Calculated properties

When the step ZrF₂* + H* -> ZrF* + HF* over Al-terminated D0₂₃ ZrAl₃(110) is calculated with rev-vdW-DF2 (remark: this method puts whole depositions too far uphill), the reaction energy at infinite separation of the adsorbed species is 2.03 eV.

When ZnO (space group P63mc) with 1.39% Sc occupancy of the Zn sites (5.9×10²⁰ Sc atoms per cm³) (neutral dopants on a regular lattice, r2SCAN cell of the dopant-free crystal, SOC off) is calculated with LAK on r2SCAN geometries (remark: not checked against measurements), the EF − E_CBM is 0.821 eV.

When a Bi–S defect pair (Bi_{Ge}–S_{Ge}) in Ge (at the measured lattice, charge 0, spin 1/2, about Cs symmetry, nucleus: Bi with 3 Ge at 2.69 to 2.72 Å, part of the defect, 3.58 Å from the atom with the most spin) is calculated with PBEsol on HSE06 geometries (remark: this charge is never the stable one; sensitive to the k-mesh; the isotropic part lacks core polarization), the isotropic ²⁰⁹Bi hyperfine coupling a is 200 MHz and the anisotropic ²⁰⁹Bi hyperfine constant b (A∥ = a + 2b) is -2.58 MHz.

We ran DFT (r2SCAN) on Al₃Pd₂ (P-3m1) (D513, (0001) plane sheared toward [-12-10], other stresses relaxed) (remark: the indices depend on the axes' setting, which may be turned 180° about c from the usual one) and found that its true (Cauchy) shear stress when sheared by 1.4% is 1.03 GPa, its true (Cauchy) shear stress when sheared by 3.5% is 2.54 GPa, its true (Cauchy) shear stress when sheared by 7% is 4.93 GPa, its true (Cauchy) shear stress when sheared by 10.5% is 7.25 GPa, its true (Cauchy) shear stress when sheared by 14% is 9.10 GPa and its true (Cauchy) shear stress when sheared by 17.5% is 10.3 GPa.

When the reaction CoCp(CO)2 → Co(C5H5)(CO)* + CO* (dissociative adsorption) on bare TiN(100) facet (surface supercell of 1.16 nm²) is calculated with r2SCAN+rVV10 (remark: this method missed its lab check on barriers; its electronic state is in doubt), the forward reaction barrier from the adsorbed state is 0.34 eV and the overall energy barrier (largest rise from any state to a later one) is 0.34 eV.

When the etch step F2(g) → F (on a further Ge and a further Si) + F (on the site's neighbour Si), with the surface's Ge-Si parted (the first reaction of F2 near the Ge-Si back bond of (*Ge)(*Si)(*SiF)GeF) on (100)-oriented Si₀.₅Ge₀.₅ with a 2×1 surface whose dimer atoms each carry one F (at a site with one Ge that starts bonded to F at 1.75, Si at 2.40, Si at 2.47 and Ge at 2.44 Å, 1.22 nm² cell) is calculated with RPBE//r2SCAN+rVV10 (remark: not checked against measurements; one random arrangement of the alloy), the energy of adsorption before reaction (negative = favourable) is 0.19 eV and the E_rxn (product minus isolated reactants) is -5.76 eV.

We ran optB88-vdW//rev-vdW-DF2 on the reaction AlH3* → AlH2* + H* on Al/Cu-terminated θ-CuAl2(101) (remark: this method puts whole depositions too far uphill) and found that its reaction energy at infinite separation of the adsorbed species is -0.04 eV.

We ran ωB97M-V/SMD//B3LYP-D4 with 12 explicit outer waters and a learned potential's vibrations on the aqueous conversion of [Nb(C6H4O2)(C6H5O2)(OH)2(H2O)] (octahedral, singlet, ligand bound by 3 phenolic O, protonated at phenolic O) to [NbO(C6H5O2)2(OH)(H2O)] (octahedral, singlet, ligand bound by 2 phenolic O and 1 phenolic OH, protonated at coordinated phenolic O and phenolic O) (balanced by liquid water; ligand, in any protonation state: catecholate) (remark: not checked against measurements; unsure by about 10 kJ/mol) and found that its Gibbs energy change under standard-state conditions at 25 °C is 16.0 kJ mol⁻¹.